With r2SCAN+rVV10, we obtain for a-Zn$_{0.72}$Sn$_{0.16}$Al$_{0.12}$O$_{1.22}$ (remark: a learned potential made the glass) a mass density ρ$_{m}$ of 5.488 g/cc, a Young's modulus of 104.993 GPa, an average cation coordination number of 4.493, a bond length (mean) of 1.982 Å and an energy of formation from the elements of -1.814 eV/atom.